DFT results

Q: What does r2SCAN molecular dynamics give for the recoil ejection of H from the surface of Si0.5Ge0.5(100)-(2×1), with one H on each dimer atom (kick 25° from the outward normal at a random open azimuth to the H atom, which has 1 H-Ge bond to the surface and is outermost, 1.22 nm² cell at 0 K) (remark: not checked against measurements)?
A: The outward kinetic energy left to the H once it has escaped (estimated after a recoil of 3.461 eV) is 0.08 eV, the outward kinetic energy left to the H once it has escaped (estimated after a recoil of 3.726 eV) is 0.28 eV and the outward kinetic energy left to the H once it has escaped (estimated after a recoil of 5.228 eV) is 1.49 eV.